First-principles data

TASK run on B₃N₂As (#155) finished: me* = 0.82 m_0
PBEsol run on ordered Hg₀.₇₅Zn₀.₂₅S₀.₇₅Te₀.₂₅ (#6) finished: lowest q = 0 optical phonon frequency ν_opt (minus sign if imaginary) = 24.40 cm-1
PET-MAD-S 1.6 (machine-learned potential) run on RbScTe2 (P63/mmc) finished: atomic volume = 34.2 Å3/atom
rVV10 run on WNiPd3 (Cm) finished: density of states within about 0.4 eV of the Fermi energy = 0.792 states/eV per atom
PBEsol+DMFT run on OsRuSb₄ (#10) finished: largest local d moment surviving at long times in the paramagnet = 0.000 μ_B, largest instantaneous d-shell magnetic moment = 1.402 μ_B
GAM run on Fe₂Co₃Pt (#99) finished: magnetization M = 1.99 μ_B/atom
HSE03+SOC run on Zr3Au2Cd (P4/mmm), on the lattice of Zr3Au2In finished: density of states within about 0.2 eV of the Fermi energy = 0.936 states/eV per atom
LDA run on CaYTeSe (Cm) finished: computed bandgap = 0.00 eV
HISS run on RhPt₅ (#10) finished: atomic volume = 14.7 Å3/atom
HSE06 run on ordered MoGe₀.₅Si₁.₅ (#123) finished: lowest q = 0 optical phonon frequency ν_opt (minus sign if imaginary) = 171.8 cm-1
PBEsol run on MgTiAuCu (#216) finished: bulk resistivity at room temperature = 34.7 μΩ·cm
PET-OMat-S (machine-learned potential) run on Mn₂SiMoC₄ (#156) finished: GH = 55.30 GPa, E_VRH = 152.8 GPa, elastic modulus C11 = 302.7 GPa, elastic modulus C12 = 157.6 GPa, elastic modulus C13 = 156.4 GPa, elastic modulus C33 = 408.0 GPa
mTASK run on CaMgSF₂ (#99) finished: me* = 0.61 m_0
vdW-DF3-opt1 run on NbIr2 (I4/mmm) (remark: without LO-TO splitting) finished: highest optical phonon frequency at Γ = 181 cm-1
TPSSh run on KY₂FeO₆ (#148) finished: magnetization M = 0.30 μ_B/atom
GFN1-xTB (tight binding) run on Al2PAs (R-3m), +0.8% biaxial strain in the (0001) plane finished: strain energy per atom = 0.666 meV/atom, mean in-plane normal stress in the tension-positive convention = 0.950 GPa
HSE06 run on LaCu5F8 (I-4m2) (remark: without LO-TO splitting) finished: highest optical phonon frequency at Γ = 527 cm-1
PBEsol run on Li₂HgSe (#225) finished: GH = 13.08 GPa, E_VRH = 35.17 GPa, elastic modulus C11 = 89.54 GPa, elastic modulus C12 = 11.65 GPa, elastic modulus C44 = 4.96 GPa, Voigt-Reuss-Hill Poisson ratio ν_VRH = 0.344
HISS run on SnGe8C (R3m) finished: atomic volume = 21.4 Å3/atom
PET-OMat-S+D3(BJ) (machine-learned potential) run on In5P2As3 (Imm2) finished: ΘD (elastic) = 254.2 K
HSE06 run on ordered In₀.₅Al₀.₂₅Ga₀.₂₅As₀.₅Sb₀.₅ (#6), +3% biaxial strain in the (001) plane finished: computed bandgap = 0.21 eV
MACE-MPA-0 (machine-learned potential) run on NaKSe (R-3m) (remark: without LO-TO splitting) finished: highest optical phonon frequency at Γ = 184 cm-1
PBEsol run on W₂IrRh (#65) finished: ΔHf = -0.25 eV atom⁻¹
mBEEF run on Sc₄Al₂CN (#164), on the lattice of Sc4Ga2CN finished: density of states within about 0.2 eV of the Fermi energy = 0.412 states/eV per atom